Simulation summary

formula & system & theory & remark & result \\
\hline
the reaction SiH3OC(CH3)(CHC(CH3)(O))* → SiH2OC(CH3)(CHC(CH3)(O))* + H* on Co/Si-terminated CoSi(100) & - & harmonic transition-state theory on r2SCAN+rVV10//rev-vdW-DF2 & the same calculation in rev-vdW-DF2 missed its lab check on barriers; a lower, chelated state may have been missed; it probably has a faster way to split; the slab's lower magnetic state isn't used & base-10 logarithm of the forward reaction rate constant in s⁻¹ at 200 °C 10.9; base-10 logarithm of the forward reaction rate constant in s⁻¹ at 300 °C 11.3; base-10 logarithm of the forward reaction rate constant in s⁻¹ at 400 °C 11.6 \\
reaction chain-C6* → CCCC* + C2* on Si-terminated IrSi(011) (axes b < a < c) & chain-C6: a chain of bare carbon atoms & harmonic transition-state theory on RPBE//rev-vdW-DF2 & - & base-10 logarithm of the forward reaction rate constant in s⁻¹ at 200 °C -9.0; base-10 logarithm of the forward reaction rate constant in s⁻¹ at 300 °C -5.1; base-10 logarithm of the forward reaction rate constant in s⁻¹ at 400 °C -2.5; log10 of the backward rate constant in site⁻¹ s⁻¹ at 300 °C and unit coverages 1.1 \\
reaction Rh(cod)(Cp)* → Rh(Cp)* + cod* on Rh(111) & cod: 1,5-cyclooctadiene & harmonic transition-state theory on rev-vdW-DF2 & this method missed its lab check on barriers; DFT didn't follow the whole path & base-10 logarithm of the forward reaction rate constant in s⁻¹ at 200 °C -3.2; base-10 logarithm of the forward reaction rate constant in s⁻¹ at 300 °C -0.3; base-10 logarithm of the forward reaction rate constant in s⁻¹ at 400 °C 1.8; log10 of the backward rate constant in site⁻¹ s⁻¹ at 300 °C and unit coverages -11.4; log10 of the reactive sticking coefficient at 300 °C -4.7 \\
cyclo[CH(O)CH2CH2CHCHCH]* + * → cyclo[CCHCH(O)CH2CH2CH]* + H* over Ru(0001) & - & harmonic transition-state theory on optB88-vdW//rev-vdW-DF2 & the same calculation in rev-vdW-DF2 missed its lab check on barriers & base-10 logarithm of the forward reaction rate constant in s⁻¹ at 200 °C 8.0; base-10 logarithm of the forward reaction rate constant in s⁻¹ at 300 °C 8.9; base-10 logarithm of the forward reaction rate constant in s⁻¹ at 400 °C 9.6; log10 of the backward rate constant in site⁻¹ s⁻¹ at 300 °C and unit coverages 8.8 \\